First-principles data

Task: estimate the r2SCAN+rVV10 result for C₄H₃Cl₄O₄Rb [P1̄, no. 2].
Answer: computed monolayer bandgap Eg 4.70 eV and computed monolayer direct band gap 4.74 eV

Q: What does HSE06 give for PTeSe₃ [P2₁/c, no. 14]?
A: The computed monolayer bandgap Eg is 1.94 eV.